DFT (r2SCAN) run on potassium yttrium diphosphate (space group Cmcm) finished: electrons per atom (filled shells, O 2p) = 5.0, band centre from the valence band top (filled shells, O 2p) = -2.50 eV
DFT (r2SCAN) run on Pd6Sn2As (space group P-62m) finished: electrons per atom (filled shells, As 4s) = 1.6, band centre from the Fermi level (filled shells, As 4s) = -12.43 eV, electrons per atom (filled shells, As 4p) = 3.5, band centre from the Fermi level (filled shells, As 4p) = -5.29 eV
r²SCAN+rVV10 run on C9H8ClN9O6 (space group P-1) finished: electrons per atom (filled shells, C 2p) = 2.4, band centre from the valence band top (filled shells, C 2p) = -5.57 eV, electrons per atom (filled shells, H 1s) = 0.6, band centre from the valence band top (filled shells, H 1s) = -7.00 eV, electrons per atom (filled shells, O 2p) = 4.3, band centre from the valence band top (filled shells, O 2p) = -4.00 eV
r²SCAN+rVV10 run on C₇H₅CuN₅O₃ (space group P-1) finished: electrons per atom (filled shells, N 2p) = 3.7, band centre from the valence band top (filled shells, N 2p) = -4.36 eV, electrons per atom (filled shells, H 1s) = 0.5, band centre from the valence band top (filled shells, H 1s) = -6.39 eV